When the neutral lithium vacancy in Ag₂LiCl₂Br [P3m1, No. 156] (supercell size: 24 atoms) is calculated with PBEsol (remark: doubtful), the net spin magnetisation per cell is 0.388 Bohr magnetons and the maximum local spin moment is 0.067 Bohr magnetons.
When neutral antisite bismuth on the selenium sublattice (next to 3 Bi) in a sheet of BiSbSe₃ (biaxial strain ε_∥ = +1.5%, cell size 35 atoms) is calculated with HSE06 (remark: doubtful), the net spin magnetisation per cell is 1 Bohr magnetons.
We ran WC on a nitrogen-for-oxygen substitution (next to 1 W) in WO₃ [P4̄2₁m, No. 113] (x_N = 4.17%) and found that its net spin magnetisation per cell is 1 Bohr magnetons and its maximum local spin moment is 0.461 Bohr magnetons.
When a neutral Ga vacancy in BaLaGaO4 [I4mm] (35-atom cell) is calculated with PBE, the net spin magnetisation per cell is 2.999 Bohr magnetons and the maximum local spin moment is 0.265 Bohr magnetons.
We ran PBE on neutral antisite rhenium on the sulfur sublattice in ReSTe [I4̄m2, No. 119] (supercell size: 24 atoms) (remark: doubtful: the moment doesn't fit the electron count, so bands are partly filled on this k-mesh) and found that its net spin magnetisation per cell is 2.671 Bohr magnetons and its maximum local spin moment is 1.845 Bohr magnetons.
We ran PBE on a copper-for-zinc substitution in KZnF₃ fluoroperovskite (1-in-8 replacement) and found that its net spin magnetisation per cell is 1 Bohr magnetons and its maximum local spin moment is 0.706 Bohr magnetons.
When neutral antisite molybdenum on the sulfur sublattice (next to 3 Mo) in ordered Mo₀.₅W₀.₅S₂ [P6̄m2, No. 187] ((0001)-oriented, in-plane biaxial strain of -1%, supercell size 24 atoms) is calculated with LDA (remark: doubtful), the net spin magnetisation per cell is 2 Bohr magnetons and the maximum local spin moment is 1.776 Bohr magnetons.
When a neutral Te vacancy (next to 1 Hf and 5 Te) in HfTe5 [Cmcm] (36-atom cell) is calculated with HSE06 (remark: doubtful), the net spin magnetisation per cell is 0.000 Bohr magnetons.
We ran r2SCAN on a copper-for-cadmium substitution in Cd₂HgF₆ [P3̄m1, No. 164] (1-in-8 replacement) and found that its net spin magnetisation per cell is 1 Bohr magnetons and its maximum local spin moment is 0.788 Bohr magnetons.
When a neutral W vacancy (site 1 of 3) in W3MoSe8 [Pmm2] (24-atom cell) is calculated with TPSS (remark: doubtful: the moment doesn't fit the electron count, so bands are partly filled on this k-mesh), the net spin magnetisation per cell is 0.750 Bohr magnetons and the maximum local spin moment is 0.109 Bohr magnetons.
We ran revPBE on a tellurium-for-iodine substitution in rock-salt TlI (1-in-16 replacement) (remark: doubtful) and found that its net spin magnetisation per cell is 0.240 Bohr magnetons and its maximum local spin moment is 0.128 Bohr magnetons.
We ran r2SCAN on a zinc-for-gallium substitution (4-fold site) in inverse spinel MgGa₂O₄ [Imma, No. 74] (1-in-16 replacement) and found that its net spin magnetisation per cell is 1 Bohr magnetons and its maximum local spin moment is 0.154 Bohr magnetons.
When a neutral native magnesium interstitial in SrMg₂Bi₂ [P3̄m1, No. 164] (supercell size: 30 atoms) is calculated with r2SCAN (remark: doubtful), the net spin magnetisation per cell is 0.000 Bohr magnetons.
When the neutral aluminum vacancy in AlN [F4̄3m, No. 216] (supercell size: 54 atoms) is calculated with r2SCAN+D4, the net spin magnetisation per cell is 3 Bohr magnetons and the maximum local spin moment is 0.479 Bohr magnetons.
We ran r2SCAN on an indium-for-magnesium substitution in cubic perovskite CsMgF₃ (x_In = 25%) and found that its net spin magnetisation per cell is 0.999 Bohr magnetons and its maximum local spin moment is 0.497 Bohr magnetons.
We ran r2SCAN on a nitrogen-for-sulfur substitution (site 1 of 5) in ordered Mg₀.₄Zn₀.₆S [Cm, No. 8] (1-in-15 replacement) (remark: doubtful: the moment doesn't fit the electron count, so bands are partly filled on this k-mesh) and found that its net spin magnetisation per cell is 0.675 Bohr magnetons and its maximum local spin moment is 0.253 Bohr magnetons.
When a neutral Al vacancy (3-fold site) in Al2Se3 [R3] (30-atom cell) is calculated with AM05 (remark: doubtful), the net spin magnetisation per cell is 0.001 Bohr magnetons and the maximum local spin moment is 0.000 Bohr magnetons.
When a titanium-for-antimony substitution (site 2 of 2) in GeBi₂Sb₂Te₇ [P3m1, No. 156] (1-in-6 replacement) is calculated with vdW-DF2, the net spin magnetisation per cell is 1 Bohr magnetons and the maximum local spin moment is 0.970 Bohr magnetons.
When the neutral silicon vacancy (site 1 of 2) in TiSi₃O₈ [P2/m, No. 10] (supercell size: 48 atoms) is calculated with PBEsol (remark: doubtful: the moment doesn't fit the electron count, so bands are partly filled on this k-mesh), the net spin magnetisation per cell is 2.768 Bohr magnetons and the maximum local spin moment is 0.280 Bohr magnetons.
We ran HSE06 on a beryllium-for-aluminum substitution (site 2 of 2) in Ga₄Al₂SbAs₅ [P3m1, No. 156] (x_Be = 25%) (remark: doubtful) and found that its net spin magnetisation per cell is 0.500 Bohr magnetons and its maximum local spin moment is 0.095 Bohr magnetons.
When a neutral La vacancy in KLaTi2O6 [P4/mmm] (40-atom cell) is calculated with PBE (remark: doubtful: the moment doesn't fit the electron count, so bands are partly filled on this k-mesh), the net spin magnetisation per cell is 1.371 Bohr magnetons and the maximum local spin moment is 0.099 Bohr magnetons.
When an antimony-for-zirconium substitution in BaSrHfZrO₆ [I4̄, No. 82] (1-in-4 replacement) is calculated with rSCAN (remark: doubtful: the moment doesn't fit the electron count, so bands are partly filled on this k-mesh), the net spin magnetisation per cell is 0.778 Bohr magnetons and the maximum local spin moment is 0.226 Bohr magnetons.
We ran PBEsol on the neutral gallium vacancy in ScIn₂GaO₆ [R3, No. 146] (supercell size: 40 atoms) and found that its net spin magnetisation per cell is 2.999 Bohr magnetons and its maximum local spin moment is 0.281 Bohr magnetons.
We ran PBEsol on Nb substituting for W in WMoO6 [Pc] (1 in 4) (remark: doubtful: the moment doesn't fit the electron count, so bands are partly filled on this k-mesh) and found that its net spin magnetisation per cell is 0.538 Bohr magnetons and its maximum local spin moment is 0.049 Bohr magnetons.